r2SCAN gives Ca₃SiO [Pnma, no. 62] a frequency of the highest phonon mode of 433 cm^-1, an average phonon frequency of 221 cm^-1, a Debye temperature from the mean phonon frequency of 424 K, a widest gap in the phonon density of states of 0 cm^-1, a zero-point energy (ZPE) of 41.1 meV/atom and a specific heat at constant volume at 298 K of 0.682 J/g·K.